We ran r2SCAN meta-GGA on Mo_Si at the (112)[1-10] symmetric tilt grain boundary in C11b MoSi₂ (substituting for Si on the boundary plane, one antisite atom per 0.82 nm²) (remark: not checked against measurements; the antisite atom relaxes over 1 Å off that site) and found that its segregation energy relative to a substitutional site in bulk MoSi₂ (negative = favorable segregation) is -2.63 eV.